DFT results

1. (010)-oriented ordered GeS0.2Te0.8 surface (Cm, #8), 4.1 Å thick layer: hybrid DFT (HSE06) calculated band gap 0.90 eV
2. Si7Ge6Sn (Cm, #8), neutral H at an interstitial site (H(i)), pure-element reservoirs, 42-atom supercell: DFT (PBEsol) energy of formation 1.18 eV